compound  symmetry  case  method  remark  result
amorphous In-Zn mixed oxide with a molar In-to-Zn ratio of 1:3  -  O atom (neighbours Zn at 1.90 Å (which has 4 O), Zn at 2.02 Å (4 O), Zn at 2.04 Å (4 O), In at 2.07 Å (5 O); 2.38 Å from the defect) at an O vacancy (charge +2; the missing O was bonded to 2 In and 2 Zn; nearest metals Zn at 2.3 Å, Zn at 2.4 Å, In at 2.5 Å, In at 2.6 Å and Zn at 2.9 Å), spectral broadening 1 eV, measured ZnO peak used as the energy calibration standard  r2SCAN with half a core hole  such values missed their lab check; a learned potential made the glass  onset of the O K-edge absorption (where the cross-section reaches 0.25 Mb) 531.68 eV; centroid of the O K-edge absorption (over 528 to 548 eV) 538.92 eV; peak energy of the O K-edge absorption (1st of 2 peaks) 534.1 eV; peak energy of the O K-edge absorption (2nd of 2 peaks) 538.0 eV
hydroxylated α-cristobalite SiO₂(101) (single silanols, 4.9 OH/nm²)  -  reaction O-H* + SiMe2(OMe)2 → O-SiMe2(OMe)* + MeOH (first ligand exchange), periodic cell with a 1.63 nm² cross section  HSE06-D3(BJ)//r2SCAN+rVV10  -  lowest unoccupied level of the slab (after the step, with any gaseous product gone, relative to vacuum) -1.02 eV
gas-phase oxidative addition Ru(cymene) + CH3OH → RuH(cymene)(CH3O)  -  cymene: p-cymene  ωB97X-D3(BJ) (ωB97X-V for some structures)  -  activation entropy at 298 K and 1 bar (from separated reactants, singlet path) -195.9 J/(mol K); zero-point contribution to the activation enthalpy (from separated reactants, singlet path) -5.4 kJ/mol
intermetallic Ni₂Al₃  P-3m1  solute Pt atoms, Δμ_i ≤ 0 and vacancy E_f ≥ 0 as the only bounds on the rich limits, no limits from other compounds  r²SCAN  this method missed its lab check; this route is in doubt  equilibrium activation energy of diffusion by Al vacancies, from its most stable site (Ni-rich) 3.60 eV; equilibrium activation energy of diffusion by Al vacancies, from its most stable site (Al-rich) 7.32 eV
isolated Ga adatom on Cl-covered Si(111) (Cl bound 1:1 to the top-layer Si atoms)  -  -  transition-state theory on r2SCAN+rVV10  this method missed its lab check on barriers; may depend on the cell and k-mesh  rate per path of hopping in the easiest direction (25 °C) 6e+09 s⁻¹; rate per path of hopping in the easiest direction (100 °C) 1.9e+10 s⁻¹; rate per path of hopping in the easiest direction (250 °C) 6.9e+10 s⁻¹
hydroxylated wurtzite ZnO(0001) with a bridging OH density of 5.6 × 10¹⁴ cm⁻²  -  adsorbed product of the step O-ZnEt* + OH → O-Zn(OH)* + Et (earlier: ZnEt2 binds at O-H and loses Et as C2H6), coverage = 0.92/nm2  r2SCAN on r2SCAN+rVV10 geometries  the slab has an unscreened polarization field; the product may have lower forms  shift of the vacuum level by the adsorbate (relative to the adsorbate-free surface) 0.70 eV
amorphous HfO2 on amorphous Al2O3  -  O atom (bonded to 3 Al at 1.76 to 1.95 Å; 3.8 Å from the defect's centre; 5.6 Å into the amorphous Al2O3 from the interface) at interstitial H (charge +1; 4.9 Å into the amorphous Al2O3 from the interface) in a stack  PBEsol ΔSCF on HSE06 geometries  atoms' shifts narrowly missed their lab check; one small model of the interface  core-level O 1s binding-energy shift (relative to the mean line inside the amorphous Al2O3 without the defect) 0.58 eV; initial-state part of the O 1s shift (relative to the mean line inside the amorphous Al2O3 without the defect) 0.51 eV; final-state (screening) part of the O 1s shift (relative to the mean line inside the amorphous Al2O3 without the defect) 0.07 eV
aqueous Si–N hydrolysis of the Si(NH₂)₂(OH)-NHSiH₃ cluster model of SiN_x with water as the attacking species  -  associative reaction in pure water with 6 more waters included explicitly  PBE0-D3(BJ)/SMD//B3LYP-D4  this method missed its lab check; the change with temperature is unreliable; ωB97M-V's Si-N barriers are far below those from measured etch rates  log10 of the Eyring rate per bond in s⁻¹ (80 °C, in pure water) 4.8; log10 of the Eyring rate per bond in s⁻¹ (160 °C, in pure water) 4.5
parallel bilayer of GaSe-type AlSe on ZrS2 in AbC CaaC stacking  -  stacking written from the bottom layer up, anion sites capitalized, lattice mismatch fully accommodated by strain  HSE06-D3(BJ) on r2SCAN+rVV10 geometries  not checked against measurements; sensitive to the layer spacing, which this method didn't relax  energy relative to AbC AbbA stacking 105.30 meV per unit cell
amorphous Ga-Zn mixed oxide with a molar Ga-to-Zn ratio of 1:5  -  Zn atom (with a share of the trapped electrons; neighbours O at 1.99, 2.03 and 2.13 Å; nearest metal Ga at 2.47 Å; 2.48 Å from the defect) at interstitial H (charge -1; as a hydroxyl; nearest metals Zn at 2.4 Å, Ga at 2.4 Å, Zn at 2.5 Å, Zn at 2.7 Å and Zn at 2.7 Å)  r²SCAN  a learned potential made the glass; metals trap two of the electrons, and in HSE06 such forms are almost never as stable as charge +1; includes a lasting rearrangement of the glass  gain of s electrons in the atom's sphere (relative to the same atom without the defect) 0.07
niobium(IV) carbide (NbC)  Fm-3m  Zn diffusion by exchange with a vacancy, substituting for Nb, as a complex with a vacant Nb site  RPBE on r2SCAN geometries  not checked against measurements; the ideal crystal is unstable in this method; activation energies built on it missed their lab check  migration barrier (in all three dimensions) 4.01 eV; top of the highest hop in which the guest moves (above the lowest guest-vacancy pair) 0.63 eV
the gas-phase ligand exchange Pt(CH3)2(cod) + SiH2I2 → Pt(CH3)(cod)I + SiH2ICH3  -  cod: 1,5-cyclooctadiene  ωB97X-D3(BJ)  -  transition-state entropy at 298 K and 1 bar (relative to the separated reactants, singlet path, step 2 of 2) -209.9 J/(mol K); zero-point contribution to the transition-state enthalpy (relative to the separated reactants, singlet path, step 2 of 2) 9.1 kJ/mol
amorphous In-Ga-Zn oxide (In:Ga:Zn = 1:2:1)  -  O atom (bonded to 1 In, 1 Ga and 2 Zn; 2.78 Å from the defect) at an O vacancy holding one H (charge -1; as H on metal; the missing O was bonded to 1 In, 1 Ga and 1 Zn; nearest metals In at 1.6 Å, Zn at 1.9 Å, Ga at 2.1 Å, Ga at 3.1 Å and Ga at 3.3 Å)  HSE06 on r2SCAN geometries  such values missed their lab check; a learned potential made the glass; it may ionize in a larger cell; metals trap two of the electrons, and in HSE06 such forms are almost never as stable as charge +1; includes a lasting rearrangement of the glass  quadrupole coupling C_Q of ¹⁷O 3.54 MHz
copper (Cu)  Fm-3m  substitutional-interstitial Rh-N pair (Rh on the Cu site), cell with 108 lattice sites, defect–defect distance 4.07 Å, 1 bridging host atom, N 6-fold coordinated to Cu  PBEsol on rescaled r2SCAN geometries  not checked against measurements  binding energy (positive if they attract) 0.000 eV
clean rhenium (0001) surface  -  ordered monolayer of the thiol C4H10S (R-SH → RS* + ½ H2, R = butyl), 1-molecule cell, 3.81 molecules/nm²  rev-vdW-DF2  this kind of calculation missed its lab check  monolayer thickness (from the uncoated surface's top atom to the molecules', not counting H) 5.6 Å
D1a WNi₄  -  -  r2SCAN + Boltzmann transport  this method missed its lab check  phonon-limited resistivity at 373 K (along a) 41.7 μΩ cm; phonon-limited resistivity at 373 K (along c) 24.0 μΩ cm; phonon-limited resistivity at 373 K (averaged over directions) 33.5 μΩ cm